Within DFT-r2SCAN, GaAlO2 (gallium aluminum oxide) (space group R-3m) is found to have a modulus of elasticity in shear of 134 GPa and a tensile modulus of 320 GPa.
Sn3Te4 (space group R-3m) (elements: metals) was studied in DFT-r2SCAN, where its minimum site-exchange energy of two unlike atoms equals 1.14 eV.